DFT results

Crystal  Case  Method  Remark  Zr 3d5/2 relative binding energy (substrate line set to zero) [eV]
bare, unpassivated (-111) surface of the monoclinic polymorph of ZrO<sub>2</sub>  surface Zr atom (bonded to 6 O, and to Cl of the adsorbate; 1.3 Å below the adsorbate-free surface's top heavy atom; one of 2 alike) beside reacted Cl2 (split into Cl (on O) and Cl (on Zr)), adsorbate coverage of 0.75 per nm²  PBEsol ΔSCF on r2SCAN+rVV10 geometries  its lab check passed, but had no case like this; other products may be lower; less sure for a transition metal in a compound  0.07